Calculated properties

* K1 O8 S2 V1 in C2/m, neutral vanadium self-interstitial, 36 atoms per supercell: GGA-PBEsol near-Fermi-level density of states (DOS, window half-width ≈ 0.4 eV) 0.267 states/eV per atom, degree of spin polarisation around E_F 99.99 %, total magnetic moment per cell 11 μB, max. atomic spin moment m_s 2.303 μB
* Pt3 Sc2 Zn3 Zr1 in Amm2: r²SCAN near-Fermi-level density of states (DOS, window half-width ≈ 0.4 eV) 0.662 states/eV per atom, G_Hill 30.76 GPa, Young's modulus (Voigt–Reuss–Hill average) 85.83 GPa, excess enthalpy over a mechanical mixture of P-62m ScPtZn and P-62m ZrPtZn 4.522 meV atom⁻¹, Poisson's ratio ν_H in the Hill approximation 0.395, longitudinal sound velocity v_l (polycrystalline) 4.154 km s⁻¹